Calculated properties

Crystal  Case  Functional  Remark  Result
thermal atomic layer deposition of MoSi2 on the Si-terminated (10-11) surface of hexagonal MoSi2 using sequential MoI4, Si2Cl6 and H2 pulses  doses: 10 Pa for 2 s then 100 Pa for 10 s then 100 Pa for 10 s, with 5 s purges  a mean-field microkinetic model on optB88-vdW//rev-vdW-DF2 (worse than guessing on published processes)  this model missed its lab check; growth from the precursor alone may be false; saturation is unsure, as dense layers rebuild the surface; no growth of MoSi2, with solid MoI2 favoured; that may be false, as this functional puts deposition too far uphill  net Mo atom uptake per ALD cycle at 100 °C 0.030 atoms/nm²; net Si atom uptake per ALD cycle at 100 °C -0.022 atoms/nm²
thermal ALD of Mo on Mo(111) from Mo(C6H6)2, then H2O  doses: 10 Pa for 2 s then 100 Pa for 10 s, with 5 s purges  a mean-field microkinetic model on optB88-vdW//rev-vdW-DF2 (worse than guessing on published processes)  this model missed its lab check; the model has no sink for the precursor's carbon, so any that stays limits growth; saturation is unsure, as dense layers rebuild the surface; no growth of Mo, with solid C favoured; that may be false, as this functional puts deposition too far uphill  net Mo atom uptake per ALD cycle at 100 °C 0.00 atoms/nm²